TASK gives an As dangling bond (backed by two Ga and one In) with S in place of the As near the interface of Al2O3 on In0.5Ga0.5As(110) (0.6 Å into the In0.5Ga0.5As from interface 1, the upper (110) face of In0.5Ga0.5As against Al2O3) (remark: one site in one model; shallow levels aren't counted) a defect charge q stable over the whole In0.5Ga0.5As bandgap of 0.00 e.